Calculated properties

With r2SCAN+rVV10, we obtain for an m-Hf₀.₅Zr₀.₅O₂ (010) slab in vacuum (P21/c, 6 cation layers) (alternate-plane Hf/Zr ordering, N-for-O substitution at 1 × (2 for 3) per 27 Å² of each face) (remark: not checked against measurements) an absolute in-plane polar displacement of the cations with respect to the anions at mid-film of 0.026 Å and a magnitude of the cation off-centring relative to the anions, perpendicular to the surface, at the centre of the film of 0.003 Å. With r2SCAN+rVV10, we obtain for a substrate-free film of 10 cation planes cut parallel to (110) from a halite-type GaN crystal (Fm-3m) (2×2 supercell, 3 H₂O adsorbed on each surface per 50 Å² cell) (remark: not checked against measurements; the film's outer layers changed phase) an absolute in-plane polar displacement of the cations with respect to the anions at mid-film of 0.068 Å and a magnitude of the cation off-centring relative to the anions, perpendicular to the surface, at the centre of the film of 0.000 Å.